Computed values

GaP, doped with 10^17 cm⁻³ Zn, grown at 900 °C with anion share 0
functional: HSE (33% exact exchange) defect and phase energies in mass action
chemical-potential supersaturation: -0.643 eV

CuGaSe2 with 50% CuInSe2, doped with 10^15.7 cm⁻³ Zn, grown at 550 °C with anion share 1 and copper share 1 and 10^0 bar of hydrogen, annealed at 350 °C
functional: our DFT code (r²SCAN)
chemical-potential supersaturation: -0.970 eV

CuAlS2 doped to 10^18 cm⁻³ with beryllium and prepared at a growth temperature of 950 °C, a copper share of 0.75 and an anion share of 1
functional: VASP (PBEsol)
chemical-potential supersaturation: -0.726 eV

zinc-doped GaSe with a dopant concentration of 10^17.85 cm⁻³, grown at 850 °C and anion share 0.8
functional: HSE06 defect and phase energies in mass-action equilibrium
chemical-potential supersaturation: -0.0307 eV